DFT results

Within mBJ, Hf1 K1 O6 Ti1 Y1 (F-43m) (under 8 GPa pressure) is found to have a computed VBM–CBM gap of 3.38 eV.

Ge6 Se8 Sn1 (R-3) (applied [1-100]–[0001] shear of +2.4%) was studied in vdW-DF, where its computed VBM–CBM gap equals 0.50 eV.

Within AM05, As1 Pd1 Sr1 (P-6m2) is found to have a computed VBM–CBM gap of 0.00 eV.

Within HSE06+D3(BJ), Ga2 In2 S3 Se1 (R3m) is found to have a computed VBM–CBM gap of 1.76 eV.

Within PBEsol+DMFT, Co4 Mn1 Ti1 (F-43m) (biaxially strained by +3% in the (001) plane) is found to have a computed VBM–CBM gap of 0.00 eV.

Within LDA, TaMoRu3Co3 (P-4m2) is found to have a computed VBM–CBM gap of 0.00 eV.

Cr1 I6 Na1 Rb2 (P-3m1) was studied in r2SCAN, where its computed VBM–CBM gap equals 1.28 eV.

Al1 C2 Ga1 Nb6 (Amm2) (biaxially strained by +3% in the (010) plane) was studied in r2SCAN, where its computed VBM–CBM gap equals 0.00 eV.